Simulation summary

C$_{17}$H$_{15}$N$_{3}$ in P-1, No. 2; r²SCAN+rVV10; mean electron effective mass 3.90 electron masses